First-principles data

Within CHGNet 0.3.0 (machine-learned potential), ZnPbTi4N2 [P-6m2] (+1.6% biaxial strain in the (0001) plane) is found to have a strain energy of 4.509 meV per atom and a half-trace of the in-plane stress tensor (compression negative) of 2.788 GPa.

β-PbO2 [P4_2/mnm, no. 136] (+0.5% isotropic strain within the (110) plane) was studied in SCAN+rVV10, where its strain energy equals 0.421 meV per atom and its half-trace of the in-plane stress tensor (compression negative) equals 1.949 GPa.